Simulation summary

Calculations on Ga2GeO5 [Pnnm] with HSE06 hybrid DFT yield a lattice thermal conductivity along a at 300 K by the Boltzmann equation in HSE06 of 3.07 W/(m K), a lattice thermal conductivity along b at 300 K by the Boltzmann equation in HSE06 of 4.19 W/(m K), a lattice thermal conductivity along c at 300 K by the Boltzmann equation in HSE06 of 5.29 W/(m K), a free path beyond which half of the heat is carried at 300 K by the Boltzmann equation in HSE06 of 35.8 nm, a mean lattice thermal conductivity with one isotope of each element at 300 K by the Boltzmann equation in HSE06 of 4.22 W/(m K) and a share of the heat-carrying phonons' scattering that is by four-phonon collisions at 300 K by the Boltzmann equation in HSE06 of 13.1 %.